First-principles data

Formula; Space group; Theory; Remark; Formation energy [eV/atom]; experiment
orthorhombic In5As4Sb; No. 44; hybrid DFT (HSE06); doubtful: it includes the strain energy of another functional's geometry; -0.3; -
tetragonal RuCo2Al3; No. 123; MS-PBEl; -; -0.7; -
hexagonal SrAu3Ag2; No. 191; SevenNet-0 (machine-learned potential); -; -0.4; -
monoclinic Sr3CaPt4Ga2; No. 5; WC; doubtful: it includes the strain energy of another functional's geometry; -0.8; -
Sc6CuAuIn4; I4/mmm; r2SCAN+rVV10+SOC; -; -0.6; -
SnHfS4; R3m; DFT (LDA); -; -0.9; -
L12 TiNi3; Pm-3m; SCAN; -; -0.5; TiNi3 (hexagonal, P63/mmc): formation enthalpy -139.3 kJ/mol (298 K)
rhombohedral KRhSe2; No. 166; PET-OMat-S (machine-learned potential); -; -0.7; -
Co3Ga2Ge2; Immm; r2SCAN+rVV10; -; -0.1; -
orthorhombic GaAl4As5; No. 44; DFT (PBEsol); -; -0.4; -
rhombohedral In2Ga3P4Sb; No. 160; optB88-vdW; doubtful: it includes the strain energy of another functional's geometry; -0.2; -
trigonal ZrTiO2; No. 150; rSCAN; doubtful: it includes the strain energy of another functional's geometry; -2.9; -
TiAu2; I4/mmm; PET-OMat-S (machine-learned potential); -; -0.5; -
tetragonal SbOBr (antimonyl bromide); No. 129; RPA@r2SCAN; -; -1.1; -
orthorhombic Hf2B3C; No. 44; DFT (LDA); -; -0.8; -
rhombohedral BaAu2Ga; No. 166; AM05; -; -0.5; -
trigonal Zn6Se5S; No. 157; r2SCAN+D3(BJ); -; -0.9; -
TiPdNiSn; F-43m; MACE-MPA-0 (machine-learned potential); -; -0.5; -
P4SeS; P-1; HSE06+D3(BJ); -; 0.0; -
rhombohedral Y3GaO6; No. 146; DFT (r2SCAN); -; -3.4; -
BaEu4Y; P4/mmm; DFT (PBEsol); -; 0.0; -
orthorhombic BaIr2B2; No. 70; hybrid DFT (HSE06); -; -0.6; -
AlB4N5; R3m; PET-OMat-S+D3(BJ) (machine-learned potential); -; -1.2; -
cubic Ba2LaBiO6; No. 225; vdW-DF2; -; -2.7; -
monoclinic C2HgN2Se2; No. 14; BEEF-vdW; -; 0.3; -
orthorhombic TiHf2Ge6; No. 21; optPBE-vdW; -; -0.4; -
tetragonal V3Ta2TiC6; No. 99; DFT (r2SCAN); -; -0.7; -
tetragonal TiCuAg; No. 107; DFT (r2SCAN); -; 0.0; -
tetragonal CuAgSn; No. 129; BEEF-vdW; -; 0.1; -
cubic ZrIrPdAl; No. 216; rev-vdW-DF2; doubtful: it includes the strain energy of another functional's geometry; -0.8; -
orthorhombic Al2BiSbO8; No. 65; DFT (r2SCAN); -; -2.1; -
orthorhombic MgCuAl; No. 74; r2SCAN+D3(BJ)-ATM; -; -0.2; -